Calculated properties

β-Ga2O3/β-Al0.25Ga1.75O3 on β-Ga2O3(010) / a dielectric-dependent hybrid+SOC / conduction-band offset (second layer minus the first layer): 0.221 eV / calculated band gap Eg of the first layer: 5.041 eV / calculated band gap Eg of the second layer: 5.240 eV
Al₀.₉₃₇₅Ga₀.₀₆₂₅As₀.₄₃₇₅Sb₀.₅₆₂₅/InAlAs (In content 56.25%) heterojunction, pseudomorphic on InP(001) / HSE06+SOC / conduction-band offset (second layer minus the first layer): -0.505 eV / valence-band offset (first layer minus the second layer): 0.315 eV / calculated band gap Eg of the first layer: 1.483 eV / calculated band gap Eg of the second layer: 1.293 eV
Si0.21875Ge0.78125/Si0.40625Ge0.59375 on Si(001) / HSE06+SOC / conduction-band offset (second layer minus the first layer): -0.075 eV / valence-band offset (first layer minus the second layer): 0.198 eV / calculated band gap Eg of the first layer: 0.590 eV / calculated band gap Eg of the second layer: 0.713 eV
Sr₀.₅Pb₀.₅SnO₃/Ba₀.₅Sr₀.₅Hf₀.₇₅Ti₀.₂₅O₃ heterojunction, pseudomorphic on Ba₀.₅Sr₀.₅Hf₀.₇₅Ti₀.₂₅O₃(001) / a dielectric-dependent hybrid+SOC (remark: this method failed a lab check: barrier for electrons) / conduction-band offset (second layer minus the first layer): 0.755 eV
Sr₀.₅Pb₀.₅ZrO₃/PbZr₀.₂₅Sn₀.₇₅O₃ heterojunction, pseudomorphic on BaSnO₃(001) / a dielectric-dependent hybrid+SOC (remark: this method failed a lab check: barrier for electrons) / conduction-band offset (second layer minus the first layer): -1.216 eV
KTaO₃/KTa₀.₇₅Nb₀.₂₅O₃ heterojunction, pseudomorphic on SrHfO₃(001) / a dielectric-dependent hybrid+SOC (remark: this method failed a lab check: barrier for electrons) / conduction-band offset (second layer minus the first layer): -0.263 eV
Al0.125Ga0.875P/In0.25Al0.375Ga0.375P on GaP(001) / HSE06+SOC / conduction-band offset (second layer minus the first layer): -0.234 eV / valence-band offset (first layer minus the second layer): 0.015 eV / calculated band gap Eg of the first layer: 2.230 eV / calculated band gap Eg of the second layer: 2.011 eV
Ge/SiGe (Ge content 31.25%) heterojunction, pseudomorphic on Si₀.₅Ge₀.₅(001) / HSE06+SOC / conduction-band offset (second layer minus the first layer): -0.421 eV / valence-band offset (first layer minus the second layer): 0.633 eV / calculated band gap Eg of the first layer: 0.681 eV / calculated band gap Eg of the second layer: 0.893 eV
In₀.₃₇₅Al₀.₃₇₅Ga₀.₂₅As₀.₈₁₂₅P₀.₁₈₇₅/In₀.₆₈₇₅Al₀.₃₁₂₅As₀.₂₅P₀.₇₅ heterojunction, pseudomorphic on GaP₀.₃₇₅Sb₀.₆₂₅(001) / HSE06+SOC / conduction-band offset (second layer minus the first layer): 0.118 eV / valence-band offset (first layer minus the second layer): 0.232 eV / calculated band gap Eg of the first layer: 1.351 eV / calculated band gap Eg of the second layer: 1.700 eV
SrSnO₃/CaZr₀.₇₅Hf₀.₂₅O₃ heterojunction, pseudomorphic on PbHf₀.₅Ti₀.₅O₃(001) / a dielectric-dependent hybrid+SOC (remark: this method failed a lab check: barrier for electrons) / conduction-band offset (second layer minus the first layer): 2.063 eV
AlAs₀.₁₈₇₅P₀.₅Sb₀.₃₁₂₅/GaAs heterojunction, pseudomorphic on GaAs(001) / HSE06+SOC / conduction-band offset (second layer minus the first layer): 0.089 eV / valence-band offset (first layer minus the second layer): -0.258 eV / calculated band gap Eg of the first layer: 1.473 eV / calculated band gap Eg of the second layer: 1.304 eV
HgMgS (Hg content 31.25%)/InAlP (In content 62.5%) heterojunction, pseudomorphic on Hg₀.₃₁₂₅Mg₀.₆₈₇₅S(110) / HSE06+SOC (remark: this method failed a lab check: barrier for electrons) / conduction-band offset (second layer minus the first layer): 0.676 eV